Computed values

atomic N adsorbed on bare Ag(111), coverage 0.87 per nm² by r2SCAN+rVV10 → length of the shortest adsorbate-to-surface N-Ag bond 2.07 Å